1. GaTi3N2 (P6_3/mmc, no. 194), neutral Va_Ga defect, 48-atom cell: r2SCAN+rVV10 average DOS within approximately ±0.4 eV of the Fermi level 0.528 states/eV per atom
2. Ni4Co (I4/m, no. 87): r2SCAN V/N 11 A^3/atom